Task: estimate the rev-vdW-DF2 result for an isolated sheet of Sn₃SiGeC₃ (space group No. 156) (1 layer) (remark: doubtful).
Answer: work function 4.25 eV

Task: estimate the PBE+D3(BJ) result for Bi₄SbAs₃Se₆Te₆ (space group No. 6).
Answer: mean distance from Sb to its 6 nearest neighbours 2.971 Å and mean distance from As to its 6 nearest neighbours 2.865 Å

Task: estimate the DFT-PBE result for the (001) surface of LaNiBN (space group P4/nmm) (7.5 Å film).
Answer: work function 2.13 eV

Task: estimate the DFT-PBEsol result for ZrTiO₄ (space group No. 11).
Answer: lattice constant a 6.194 Å, lattice constant b 3.849 Å and lattice constant c 9.369 Å